{"compound": "single gas-phase pair of neutral Lu and Au atoms", "system": "ΔE = E_pair − ΣE_atom, lowest electronic state identified", "method": "scalar-relativistic r2SCAN", "remark": "not checked against measurements", "interaction energy (1.6 Å apart) [eV]": 16.69, "interaction energy (1.8 Å apart) [eV]": 4.704, "interaction energy (2 Å apart) [eV]": -0.516, "interaction energy (2.2 Å apart) [eV]": -2.739}
{"compound": "single gas-phase pair of neutral Se and Zr atoms", "system": "ΔE = E_pair − ΣE_atom, lowest electronic state identified", "method": "scalar-relativistic CCSD(T)", "remark": "not checked against measurements", "interaction energy (1.6 Å apart) [eV]": 10.54, "interaction energy (1.8 Å apart) [eV]": 0.753, "interaction energy (2 Å apart) [eV]": -3.438, "interaction energy (2.2 Å apart) [eV]": -4.753}
{"compound": "an isolated pair of neutral Ir and Hg atoms", "system": "lowest electronic state found, relative to the separate atoms", "method": "scalar-relativistic LDA", "remark": "not checked against measurements; lacks spin-orbit coupling, which matters here", "interaction energy (2 Å apart) [eV]": 2.029, "interaction energy (2.2 Å apart) [eV]": -0.367, "interaction energy (2.4 Å apart) [eV]": -1.074, "interaction energy (2.6 Å apart) [eV]": -1.232}
{"compound": "an isolated pair of neutral Sr and Cd atoms", "system": "lowest electronic state found, relative to the separate atoms", "method": "scalar-relativistic LDA", "remark": "not checked against measurements", "interaction energy (1.3 Å apart) [eV]": 61.24, "interaction energy (1.4 Å apart) [eV]": 42.07, "interaction energy (1.5 Å apart) [eV]": 29.30, "interaction energy (1.6 Å apart) [eV]": 20.72, "interaction energy (1.8 Å apart) [eV]": 10.89, "interaction energy (2 Å apart) [eV]": 5.944}
{"compound": "single gas-phase pair of neutral Ni and Sn atoms", "system": "ΔE = E_pair − ΣE_atom, lowest electronic state identified", "method": "scalar-relativistic r2SCAN", "remark": "not checked against measurements", "interaction energy (0.7 Å apart) [eV]": 643.5, "interaction energy (0.8 Å apart) [eV]": 393.5, "interaction energy (0.9 Å apart) [eV]": 247.6, "interaction energy (1 Å apart) [eV]": 156.4, "interaction energy (1.1 Å apart) [eV]": 97.45, "interaction energy (1.2 Å apart) [eV]": 60.48}
{"compound": "single gas-phase pair of neutral Zr and Lu atoms", "system": "ΔE = E_pair − ΣE_atom, lowest electronic state identified", "method": "scalar-relativistic PBE0", "remark": "not checked against measurements", "interaction energy (1.4 Å apart) [eV]": 34.78, "interaction energy (1.5 Å apart) [eV]": 21.89, "interaction energy (1.6 Å apart) [eV]": 13.53, "interaction energy (1.8 Å apart) [eV]": 4.327, "interaction energy (2 Å apart) [eV]": 0.650, "interaction energy (2.2 Å apart) [eV]": -0.831}
{"compound": "single gas-phase pair of neutral As and Ba atoms", "system": "ΔE = E_pair − ΣE_atom, lowest electronic state identified", "method": "scalar-relativistic ωB97M-V", "remark": "not checked against measurements", "interaction energy (0.3 Å apart) [eV]": 10709.5, "interaction energy (0.35 Å apart) [eV]": 7279.5, "interaction energy (0.4 Å apart) [eV]": 5035.6, "interaction energy (0.45 Å apart) [eV]": 3546.7, "interaction energy (0.5 Å apart) [eV]": 2586.7, "interaction energy (0.6 Å apart) [eV]": 1476.8}
{"compound": "single gas-phase pair of neutral Fe and Au atoms", "system": "ΔE = E_pair − ΣE_atom, lowest electronic state identified", "method": "scalar-relativistic MP2", "remark": "not checked against measurements", "interaction energy (1.4 Å apart) [eV]": 26.02, "interaction energy (1.5 Å apart) [eV]": 16.61, "interaction energy (1.6 Å apart) [eV]": 9.851, "interaction energy (1.8 Å apart) [eV]": 2.461, "interaction energy (2 Å apart) [eV]": -0.696, "interaction energy (2.2 Å apart) [eV]": -1.888}
{"compound": "single gas-phase pair of neutral N and O atoms", "system": "ΔE = E_pair − ΣE_atom, lowest electronic state identified", "method": "scalar-relativistic r2SCAN", "remark": "not checked against measurements", "interaction energy (0.6 Å apart) [eV]": 68.46, "interaction energy (0.7 Å apart) [eV]": 29.29, "interaction energy (0.8 Å apart) [eV]": 9.481, "interaction energy (0.9 Å apart) [eV]": -0.490, "interaction energy (1 Å apart) [eV]": -4.960}
{"compound": "single gas-phase pair of neutral In and Au atoms", "system": "ΔE = E_pair − ΣE_atom, lowest electronic state identified", "method": "scalar-relativistic Hartree-Fock", "remark": "not checked against measurements", "interaction energy (1.5 Å apart) [eV]": 38.74, "interaction energy (1.6 Å apart) [eV]": 24.99, "interaction energy (1.8 Å apart) [eV]": 9.700, "interaction energy (2 Å apart) [eV]": 3.029, "interaction energy (2.2 Å apart) [eV]": 0.189, "interaction energy (2.4 Å apart) [eV]": -0.941}
{"compound": "single gas-phase pair of neutral N and Lu atoms", "system": "ΔE = E_pair − ΣE_atom, lowest electronic state identified", "method": "scalar-relativistic PBE0", "remark": "not checked against measurements", "interaction energy (0.5 Å apart) [eV]": 741.1, "interaction energy (0.6 Å apart) [eV]": 408.3, "interaction energy (0.7 Å apart) [eV]": 229.4, "interaction energy (0.8 Å apart) [eV]": 128.7, "interaction energy (0.9 Å apart) [eV]": 72.26, "interaction energy (1 Å apart) [eV]": 40.50}
{"compound": "an isolated pair of neutral Mn and I atoms", "system": "lowest electronic state found, relative to the separate atoms", "method": "scalar-relativistic r2SCAN", "remark": "not checked against measurements", "interaction energy (0.7 Å apart) [eV]": 648.7, "interaction energy (0.8 Å apart) [eV]": 403.7, "interaction energy (0.9 Å apart) [eV]": 260.3, "interaction energy (1 Å apart) [eV]": 169.3, "interaction energy (1.1 Å apart) [eV]": 108.9, "interaction energy (1.2 Å apart) [eV]": 71.69}
{"compound": "an isolated pair of neutral He and Pd atoms", "system": "lowest electronic state found, relative to the separate atoms", "method": "scalar-relativistic CCSD(T)", "remark": "not checked against measurements", "interaction energy (0.3 Å apart) [eV]": 811.7, "interaction energy (0.35 Å apart) [eV]": 562.2, "interaction energy (0.4 Å apart) [eV]": 394.8, "interaction energy (0.45 Å apart) [eV]": 281.4, "interaction energy (0.5 Å apart) [eV]": 203.9, "interaction energy (0.6 Å apart) [eV]": 112.3}
{"compound": "single gas-phase pair of neutral He and Fe atoms", "system": "ΔE = E_pair − ΣE_atom, lowest electronic state identified", "method": "scalar-relativistic CCSD(T)", "remark": "not checked against measurements", "interaction energy (2 Å apart) [eV]": 0.715, "interaction energy (2.2 Å apart) [eV]": 0.482, "interaction energy (2.4 Å apart) [eV]": 0.292, "interaction energy (2.6 Å apart) [eV]": 0.183, "interaction energy (2.8 Å apart) [eV]": 0.110, "interaction energy (3 Å apart) [eV]": 0.064}
{"compound": "an isolated pair of neutral Ti and Ga atoms", "system": "lowest electronic state found, relative to the separate atoms", "method": "scalar-relativistic PBE0", "remark": "not checked against measurements", "interaction energy (2 Å apart) [eV]": 0.116, "interaction energy (2.2 Å apart) [eV]": -0.980}
{"compound": "single gas-phase pair of neutral Cl and Hg atoms", "system": "ΔE = E_pair − ΣE_atom, lowest electronic state identified", "method": "scalar-relativistic PBE0", "remark": "not checked against measurements", "interaction energy (0.3 Å apart) [eV]": 7929.1, "interaction energy (0.35 Å apart) [eV]": 5343.8, "interaction energy (0.4 Å apart) [eV]": 3712.8, "interaction energy (0.45 Å apart) [eV]": 2635.8, "interaction energy (0.5 Å apart) [eV]": 1915.6, "interaction energy (0.6 Å apart) [eV]": 1081.4}